compound & case & theory & remark & quadrupole coupling eQVzz/h of ⁹¹Zr [MHz] & net spin on the atom (in its Voronoi cell) [electrons] \\
\hline
monoclinic zirconium dioxide & calcium–titanium complex (CaZr–TiZr), charge -1, spin 1/2, about C1 symmetry, nucleus: Zr with 7 O at 1.99 to 2.35 Å, 2.19 Å from the atom with the most spin & PBEsol on HSE06 geometries & this charge is never the stable one & -39.5 & -0.011 \\